Experiment gives InTi2C (P63/mmc) a resistivity of 20 μΩ cm (300 K). With phonons alone in r²SCAN, at 300 K, we obtain for InTi2C MAX phase a r2SCAN electron mean free path at room temperature, including any spin-orbit correction of 18.3 nm and a ρph(300 K) of 11.87 μΩ-cm.

Calculations on monoclinic Sc6N5 (space group C2/m, no. 12) with phonons alone in r²SCAN, at 300 K yield a r2SCAN electron mean free path at room temperature, including any spin-orbit correction of 14.4 nm and a ρph(300 K) of 19.15 μΩ-cm.

Calculations on tetragonal Au2Nb3 (space group I4/mmm, no. 139) with the Boltzmann equation for a metal (on r²SCAN's electron-phonon coupling, with PBEsol's spin-orbit correction) yield a r2SCAN electron mean free path at room temperature, including any spin-orbit correction of 4.8 nm, a ρph(300 K) from r2SCAN with any SOC correction of 31.87 μΩ-cm, an electrical resistivity of a square nanowire 8 nm wide at room temperature (r2SCAN, with any SOC correction) of 40.3 μΩ-cm, a r2SCAN Drude scattering time τ of electrons at room temperature, including any SOC correction of 8.9 fs, a resistivity anisotropy ρ_max/ρ_min (r2SCAN, with any spin-orbit correction) of 1.61 and a phonon-limited resistivity at room temperature along the most conductive direction (r2SCAN, with any spin-orbit correction) of 27.86 μΩ-cm.

Calculations on Zr3ZnN (space group Cmcm) with phonons alone in r²SCAN, at 300 K yield a r2SCAN electron mean free path at room temperature, including any spin-orbit correction of 3.4 nm and a ρph(300 K) from r2SCAN with any SOC correction of 57.22 μΩ-cm.